DFT results

We ran LC-ωPBE-D3(BJ)/SMD//B3LYP-D4 with no outer waters on the reaction [Cr(H2O)6]³⁺ + C2H3O2⁻ ⇌ [Cr(C2H3O2)(H2O)5]²⁺ + H2O in aqueous solution (ligand, in any protonation state: acetate) (remark: the same calculation in ωB97M-V/SMD missed its lab check; the method's mean absolute error on like measurements is 8.8 log units) and found that its log10 of the binding constant at 25 °C is 15.6.
We ran ωB97M-V/SMD//B3LYP-D4 with 12 explicit outer waters on the aqueous-phase ligand substitution [Zn(H2O)6]²⁺ + C5H7O2⁻ → [Zn(C5H7O2)(H2O)4]⁺ + 2 H2O (ligand, in any protonation state: acetylacetonate) (remark: this method missed its lab check; the method's mean absolute error on like measurements is 1.8 log units) and found that its log10 of the binding constant at 25 °C is 8.5 and its standard Gibbs energy of reaction at 25 °C is -48.5 kJ/mol.
When the conversion of aqueous [Ce(HO2)2(H2O)5]²⁺ to [Ce(HO2)3(H2O)4]⁺ by uptake of HO2⁻ and loss of H2O (ligand, in any protonation state: peroxide) is calculated with LC-ωPBE-D3(BJ)/SMD//B3LYP-D4 with no outer waters (remark: the same calculation in ωB97M-V/SMD missed its lab check; the method's mean absolute error on like measurements is 8.8 log units), the log10 of the binding constant at 25 °C is 19.0.
We ran r2SCAN-D4/SMD//B3LYP-D4 with no outer waters on the formation of [In(C3H5NO2S)(H2O)4]⁺ from [In(H2O)6]³⁺ and C3H5NO2S²⁻ in aqueous solution with release of 2 H2O (ligand, in any protonation state: L-cysteinate) (remark: the same calculation in ωB97M-V/SMD missed its lab check; the method's mean absolute error on like measurements is 8.8 log units) and found that its log10 of the binding constant at 25 °C is 39.3.
When the reaction of [Zn(NH2OH)(H2O)5]²⁺ with NH2OH in water to give [Zn(NH2OH)2(H2O)4]²⁺ and H2O (ligand, in any protonation state: hydroxylamine) is calculated with LC-ωPBE-D3(BJ)/SMD//B3LYP-D4 with no outer waters (remark: the same calculation in ωB97M-V/SMD missed its lab check; the method's mean absolute error on like measurements is 8.8 log units; a structure keeps a stray imaginary mode), the log10 of the binding constant at 25 °C is 2.7.
We ran r2SCAN-D4/SMD//B3LYP-D4 with no outer waters on the aqueous-phase ligand substitution [Zn(H2O)6]²⁺ + HS⁻ → [Zn(HS)(H2O)4]⁺ + 2 H2O (ligand, in any protonation state: sulfide) (remark: the same calculation in ωB97M-V/SMD missed its lab check; the method's mean absolute error on like measurements is 8.8 log units) and found that its log10 of the binding constant at 25 °C is 13.1.
When the aqueous-phase ligand substitution [Ca(H2O)9]²⁺ + C2H4NO2⁻ → [Ca(C2H4NO2)(H2O)5]⁺ + 4 H2O (ligand, in any protonation state: glycinate) is calculated with ωB97M-V/SMD//B3LYP-D4 with no outer waters (remark: this method missed its lab check; the method's mean absolute error on like measurements is 8.1 log units), the log10 of the binding constant at 25 °C is 9.7 and the standard Gibbs energy of reaction at 25 °C is -55.6 kJ/mol.
When the displacement of one H2O from [Co(H2O)6]²⁺(aq) by C4H4O4²⁻(aq) to form [Co(C4H4O4)(H2O)5](aq) (ligand, in any protonation state: succinate) is calculated with r2SCAN-D4/SMD//B3LYP-D4 with 12 explicit outer waters (remark: the same calculation in ωB97M-V/SMD missed its lab check; the method's mean absolute error on like measurements is 1.9 log units), the log10 of the binding constant at 25 °C is 6.8.
When the reaction [Sn(H2O)5]²⁺ + C2H3N3 ⇌ [Sn(C2H3N3)(H2O)3]²⁺ + 2 H2O in aqueous solution (ligand, in any protonation state: 1,2,4-triazole) is calculated with PBE0-D3(BJ)/SMD//B3LYP-D4 with no outer waters (remark: the same calculation in ωB97M-V/SMD missed its lab check; the method's mean absolute error on like measurements is 8.8 log units), the log10 of the binding constant at 25 °C is 1.6.
We ran PBE0-D3(BJ)/SMD//B3LYP-D4 with no outer waters on the ligand substitution [Ce(H2O)8]³⁺ + SO4²⁻ → [Ce(SO4)(H2O)7]⁺ + H2O in water (ligand, in any protonation state: sulfate) (remark: the same calculation in ωB97M-V/SMD missed its lab check; the method's mean absolute error on like measurements is 8.8 log units) and found that its log10 of the binding constant at 25 °C is 11.7.
We ran ωB97M-V/C-PCM//B3LYP-D4 with no outer waters on the anation of aqueous [InCl3(H2O)3] by Cl⁻ to give [InCl4(H2O)2]⁻ and H2O (remark: the same calculation in ωB97M-V/SMD missed its lab check) and found that its log10 of the binding constant at 25 °C is 7.0.
When Cl⁻ coordination to aqueous [PdCl3(H2O)]⁻ that releases H2O and forms [PdCl4]²⁻ is calculated with ωB97M-V/SMD//B3LYP-D4 with 12 explicit outer waters (remark: this method missed its lab check; the method's mean absolute error on like measurements is 1.8 log units), the log10 of the binding constant at 25 °C is -3.4 and the standard Gibbs energy of reaction at 25 °C is 19.5 kJ/mol.